First-principles data

With r²SCAN, we obtain for the (111) surface of Pt4AuInP (P4/mmm) a surface energy per unit area of 1.10 J m⁻².
Experiment gives GeO2 (phase not stated) a density of 4.228 g/cm³ (given as specific gravity) and a cohesive energy of 340.9 kcal/mol (atomization energy per formula unit). Calculations on GeO<sub>2</sub> (I4<sub>1</sub>/amd) with r2SCAN+rVV10 yield a mass density of 5.64 g/cm^3 and a cohesive energy (E<sub>coh</sub>) of 5.06 eV atom⁻¹.
With DD-r2SCANH with spin-orbit coupling, we obtain for perovskite CsCaCl<sub>3</sub> a theoretical VBM–CBM gap of 8.82 eV.
With r²SCAN, we obtain for SrAs<sub>2</sub>O<sub>6</sub> (P-31m) a volume per atom of 12.5 A^3/atom.
Calculations on Lu<sub>3</sub>CoGa<sub>5</sub> (P-62m) with r²SCAN yield an E<sub>f</sub> of -0.64 eV atom⁻¹.
Calculations on Al<sub>40</sub>Ga<sub>4</sub>In<sub>4</sub>N<sub>48</sub>:C with HSE (32% exact exchange) yield an excess energy over the unstrained binary constituents of 53 meV per cation.
With r²SCAN, we obtain for ZrVP (Pnma) a mass density of 6.27 g/cm^3, a formation energy ΔE<sub>cp</sub> relative to the most competing phases of -120 meV per atom, a cohesive energy (E<sub>coh</sub>) of 5.80 eV atom⁻¹ and a total density of states (TDOS) at E<sub>F</sub> of 0.44 per eV per atom.
With RPBE, we obtain for a (10-10)-oriented surface of LaIrSn (P-62m) an adsorption energy of atomic carbon at the GGA-RPBE level of 2.34 eV, a CH<sub>3</sub> adsorption energy (RPBE) of 0.47 eV and a ΔE(*C) − ΔE(*CH<sub>3</sub>) (GGA-RPBE) of 1.88 eV.
With r²SCAN, we obtain for the (102) surface of ThCuGeP (P4/nmm) a molecular NH<sub>3</sub> adsorption energy (DFT, r2SCAN) of -1.06 eV.
With HSE (25% exact exchange in Si, 33% in Ge), we obtain for B-doped Si (10^20.3 cm⁻³) grown at 1200 °C an acceptor level above the valence band maximum of 0.0283 eV.
With r2SCAN+rVV10, we obtain for Au3InBi (P-3m1) a theoretical VBM–CBM gap of 0.00 eV.
Calculations on Si: the Si(001) surface with 1 C and 2 H added, and 2 Si removed, structure 019b78 with PBEsol yield an E − E<sub>initial</sub> of -0.93 eV.